formula	system	method	remark	¹¹B Fermi contact term A_iso [MHz]	axial part b of the boron-11 hyperfine tensor (where A∥ = a + 2b) [MHz]
c-boron nitride	H(i)–V(B), charge -1, spin 1/2, about Cs symmetry, nucleus: B with 4 N at 1.49 to 1.60 Å, 3.06 Å from the atom with the most spin, mean of 2 alike	r2SCAN on HSE06 geometries	in a test radical the isotropic part was over 25% off the all-electron value	-4.22	0.61